crystal	symmetry	theory	result
barium plutonium zirconium oxide (Ba2PuZrO6)	Fm-3m, cubic	r²SCAN	absolute local spin moment on Pu including SOC 3.35 μ_B
Y-Mn-Pt-Ga compound Y2MnPt3Ga4	P-4m2, tetragonal	r²SCAN	absolute local spin moment on Mn including SOC 3.76 μ_B
rubidium magnesium plutonium bromide (Rb3Mg2PuBr9)	P-3m1, trigonal	r2SCAN+rVV10	absolute local spin moment on Pu including SOC 5.29 μ_B; total spin moment (SOC included) 5.81 μB per formula unit
AcUZrS6	P-31c	r2SCAN+rVV10	absolute local spin moment on U including SOC 1.07 μ_B
manganese palladium telluride (MnPdTe4)	P2/m, monoclinic	r2SCAN+rVV10	absolute local spin moment on Mn including SOC 3.73 μ_B; total spin moment (SOC included) 3.35 μB per formula unit
BiNiIn2S6	P21/m	r2SCAN+rVV10	absolute local spin moment on Ni including SOC 0.55 μ_B
cesium silver uranium sulfide (CsAgUS3)	Cmcm, orthorhombic	r2SCAN+rVV10	absolute local spin moment on U including SOC 1.80 μ_B; total spin moment (SOC included) 1.88 μB per formula unit
YbBrCl2	C2/m, monoclinic	r2SCAN+rVV10	absolute local spin moment on Yb including SOC 0.77 μ_B